Simulation summary

HSE gives Sb on Sn's site next to a vacancy of Sn in rutile SnO2 (P42/mnm) (charge -2, spin 1/2, about C1 symmetry, nucleus: Sn with 6 O at 1.93 to 2.12 Å, 2.09 Å from the atom with the most spin) (remark: not fully relaxed; the isotropic part lacks core polarization) an isotropic ¹¹⁹Sn hyperfine coupling a of 156 MHz and an axial ¹¹⁹Sn hyperfine coupling b (A∥ = a + 2b) of 6.22 MHz.

PBEsol on HSE06 geometries predicts that C on O's site next to Sn on Ga's site in β-Ga2O3 (C2/m) (charge 0, spin 1/2, on the Ga site with 6 O at a mean 2.00 Å and the O site with 3 Ga at a mean 1.87 Å, about Cs symmetry, nucleus: Sn with 1 C at 2.01 Å and 5 O at 2.05 to 2.18 Å, part of the defect, 2.01 Å from the atom with the most spin) (remark: this charge is never the stable one; the isotropic part lacks core polarization) has an isotropic ¹¹⁹Sn hyperfine coupling a of 650 MHz and an axial ¹¹⁹Sn hyperfine coupling b (A∥ = a + 2b) of -20.6 MHz.